Computed values

The recoil ejection of SiCl from the surface of Si(111) with singly terminated top-layer atoms (5.2 per nm² carrying Cl instead of H, any others keeping H) (one run with SiCl recoiling as a unit at an initial 8.998 eV along the outward normal, bound to the surface by 3 Si–Si bonds, its Si starting 2.07 Å below the uppermost atom, 1.15 nm² supercell at 0 K) was studied in r2SCAN molecular dynamics, where its magnetic moment within the SiCl's atomic spheres (at 129.84 fs) equals 0.27 μB.